Calculated properties

- Ca<sub>3</sub>MnBr<sub>2</sub>Cl<sub>6</sub> [C2/m]: HSE06 computed smallest direct band-gap energy E<sub>g</sub>,dir 5.43 eV
- RhPd4Pt5 [P4/mmm]: r²SCAN DOS at the Fermi level 1.46 per eV per atom
- BaUHfS<sub>6</sub> [P-31c]: r²SCAN+rVV10 main component V<sub>zz</sub> of the EFG tensor at Hf -9.26 ×10²¹ V/m², η<sub>Q</sub>(Hf) 0.00, Hf quadrupolar coupling magnitude 755 MHz, highest zero-field quadrupole resonance frequency of the Hf nuclei 162 MHz, main component V<sub>zz</sub> of the EFG tensor at S 1.53 ×10²¹ V/m², η<sub>Q</sub>(S) 0.56
- HoNiSn [Pnma]: r²SCAN mean atoms-in-molecules (AIM) basin volume for Ho 16.7 Å3, mean atoms-in-molecules (AIM) basin volume for Ni 18.1 Å3, mean atoms-in-molecules (AIM) basin volume for Sn 24.8 Å3